First-principles data

r2SCAN meta-GGA predicts that U2Co2In (P4/mbm) has an unscreened intraband plasma energy of 3.09 eV, a lowest bare plasma energy over all polarisations of 2.99 eV, a lowest bulk plasmon energy of 14.43 eV, a plasmonic FOM (−Re ε/Im ε) at 633 nm of 0.03, a solar absorptance α<sub>s</sub> (opaque) of 40 % and a VLT (10 nm film) of 18 %.
r2SCAN+rVV10 predicts that Ta2WS6 (C2/m) has an unscreened intraband plasma energy of 1.84 eV, a lowest bare plasma energy over all polarisations of 0.98 eV, a lowest bulk plasmon energy of 21.94 eV, a solar absorptance α<sub>s</sub> (opaque) of 63 %, a VLT (10 nm film) of 30 % and a bandwidth of hyperbolic dispersion of 0.31 eV.
r2SCAN meta-GGA gives SrIrPdIn<sub>2</sub> (P4/nmm) an unscreened intraband plasma energy of 4.38 eV, a lowest bare plasma energy over all polarisations of 3.64 eV, a lowest bulk plasmon energy of 11.17 eV, a plasmonic FOM (−Re ε/Im ε) at 633 nm of 0.55, a solar absorptance α<sub>s</sub> (opaque) of 35 % and a VLT (10 nm film) of 33 %.
r2SCAN meta-GGA gives CaMgZn<sub>2</sub>Ga<sub>2</sub> (P-3m1) an unscreened intraband plasma energy of 5.25 eV, a lowest bulk plasmon energy of 13.02 eV, a solar absorptance α<sub>s</sub> (opaque) of 37 %, a VLT (10 nm film) of 15 %, a bandwidth of hyperbolic dispersion of 0.00 eV and an average interband dielectric loss factor ε″ over the 800–2500 nm band of 28.
r2SCAN meta-GGA gives BaCu6Al12 (R-3m) an unscreened intraband plasma energy of 3.45 eV, a lowest bare plasma energy over all polarisations of 3.23 eV, a lowest bulk plasmon energy of 13.51 eV, a plasmonic FOM (−Re ε/Im ε) at 633 nm of 0.32, a solar absorptance α<sub>s</sub> (opaque) of 31 % and a VLT (10 nm film) of 13 %.
r2SCAN meta-GGA gives Eu3Rh8B6 (Fmmm) an unscreened intraband plasma energy of 2.62 eV, a lowest bare plasma energy over all polarisations of 2.31 eV, a lowest bulk plasmon energy of 13.57 eV, a solar absorptance α<sub>s</sub> (opaque) of 47 %, a VLT (10 nm film) of 28 % and a bandwidth of hyperbolic dispersion of 0.00 eV.
r2SCAN meta-GGA gives NbWPd (P4/nmm) an unscreened intraband plasma energy of 4.56 eV, a lowest bare plasma energy over all polarisations of 4.04 eV, a lowest bulk plasmon energy of 14.17 eV, a solar absorptance α<sub>s</sub> (opaque) of 41 %, a VLT (10 nm film) of 13 % and a bandwidth of hyperbolic dispersion of 0.00 eV.
r2SCAN meta-GGA predicts that Ti<sub>4</sub>Mn<sub>3</sub>Ru (P4/mmm) has an unscreened intraband plasma energy of 4.24 eV, a lowest bare plasma energy over all polarisations of 2.91 eV, a lowest bulk plasmon energy of 10.14 eV, a solar absorptance α<sub>s</sub> (opaque) of 43 %, a VLT (10 nm film) of 22 % and a bandwidth of hyperbolic dispersion of 0.00 eV.
r2SCAN meta-GGA predicts that Hf<sub>2</sub>ZrIrCu<sub>2</sub>Al<sub>3</sub> (Amm2) has an unscreened intraband plasma energy of 3.08 eV, a lowest bare plasma energy over all polarisations of 2.60 eV, a lowest bulk plasmon energy of 16.54 eV, a solar absorptance α<sub>s</sub> (opaque) of 46 %, a VLT (10 nm film) of 26 % and a bandwidth of hyperbolic dispersion of 0.00 eV.
r2SCAN meta-GGA gives ScRe<sub>2</sub> (P6<sub>3</sub>/mmc) an unscreened intraband plasma energy of 4.25 eV, a lowest bare plasma energy over all polarisations of 3.99 eV, a lowest bulk plasmon energy of 17.61 eV, a plasmonic FOM (−Re ε/Im ε) at 633 nm of 0.11, a solar absorptance α<sub>s</sub> (opaque) of 37 % and a VLT (10 nm film) of 16 %.
r2SCAN meta-GGA predicts that Ti<sub>4</sub>Ir<sub>2</sub>Zn<sub>3</sub> (C2/m) has an unscreened intraband plasma energy of 2.80 eV, a lowest bare plasma energy over all polarisations of 2.34 eV, a lowest bulk plasmon energy of 15.10 eV, a solar absorptance α<sub>s</sub> (opaque) of 45 %, a VLT (10 nm film) of 25 % and a bandwidth of hyperbolic dispersion of 0.00 eV.
r2SCAN meta-GGA predicts that FeNi<sub>2</sub>Au (Pmmm) has an unscreened intraband plasma energy of 6.12 eV, a lowest bare plasma energy over all polarisations of 5.80 eV, a plasmonic FOM (−Re ε/Im ε) at 633 nm of 0.46, a solar absorptance α<sub>s</sub> (opaque) of 32 %, a VLT (10 nm film) of 19 % and a bandwidth of hyperbolic dispersion of 0.00 eV.